First-principles data

antifluorite Rb2O (Fm-3m); r2SCAN+rVV10 (remark: without LO-TO splitting); ω_max(Γ): 190 cm⁻¹
YPtGa (Pnma); DFT-r2SCAN (remark: without LO-TO splitting); ω_max(Γ): 212 cm⁻¹
CrMoO3 (R-3); r2SCAN+U (remark: without LO-TO splitting); ω_max(Γ): 670 cm⁻¹
CaPdVO5 (P-1); DFT-r2SCAN (remark: without LO-TO splitting); ω_max(Γ): 886 cm⁻¹
Heusler Fe2TiSn; DFT-r2SCAN (remark: without LO-TO splitting); ω_max(Γ): 259 cm⁻¹
YP3O9 (C2221); DFT-r2SCAN (remark: without LO-TO splitting); ω_max(Γ): 1284 cm⁻¹
V5O12 (C2); r2SCAN+U (remark: without LO-TO splitting); ω_max(Γ): 1063 cm⁻¹
Ba2Ca(BO3)2 (R-3m); DFT-r2SCAN (remark: without LO-TO splitting); ω_max(Γ): 1229 cm⁻¹
Mg3CrN4 (Pmn21); DFT-r2SCAN (remark: without LO-TO splitting); ω_max(Γ): 878 cm⁻¹
NdAg2Ge2 (I4/mmm); DFT-r2SCAN (remark: without LO-TO splitting); ω_max(Γ): 262 cm⁻¹
AuIrSe2 (R-3m); DFT-r2SCAN (remark: has imaginary modes; without LO-TO splitting); ω_max(Γ): 277 cm⁻¹
Ba2ScGaS5 (Cmc21); r2SCAN+rVV10 (remark: without LO-TO splitting); ω_max(Γ): 394 cm⁻¹
CuIn2PSe2 (I-4m2); r2SCAN+rVV10 (remark: without LO-TO splitting); ω_max(Γ): 319 cm⁻¹
KH7C3O3 (C2/m); r2SCAN+rVV10 (remark: without LO-TO splitting); ω_max(Γ): 2948 cm⁻¹
RbAuBr3 (C2/m); r2SCAN+rVV10 (remark: without LO-TO splitting); ω_max(Γ): 237 cm⁻¹
K2PtBr4 (P4/mmm); r2SCAN+rVV10 (remark: without LO-TO splitting); ω_max(Γ): 228 cm⁻¹ [measured: highest zone-centre phonon = 232 cm⁻¹ (vibrational spectroscopy)]
Ba2Ca2P2O (I4/mmm); r2SCAN+rVV10 (remark: without LO-TO splitting); ω_max(Γ): 371 cm⁻¹
AgBiTeSe (P63mc); r2SCAN+rVV10 (remark: without LO-TO splitting); ω_max(Γ): 191 cm⁻¹
SrHPO3·H2O (P21/c); r2SCAN+rVV10 (remark: without LO-TO splitting); ω_max(Γ): 3417 cm⁻¹
Hf4CoP (P4/mcc); DFT-r2SCAN (remark: without LO-TO splitting); ω_max(Γ): 305 cm⁻¹
KY(TeO3)2 (Pnma); DFT-r2SCAN (remark: without LO-TO splitting); ω_max(Γ): 811 cm⁻¹
Li2Ag2TiS4 (I-42m); DFT-r2SCAN (remark: without LO-TO splitting); ω_max(Γ): 416 cm⁻¹
InSnO2F (P4mm); r2SCAN+rVV10 (remark: without LO-TO splitting); ω_max(Γ): 607 cm⁻¹
Ca3AsCl3 (Pm-3m); r2SCAN+rVV10 (remark: without LO-TO splitting); ω_max(Γ): 249 cm⁻¹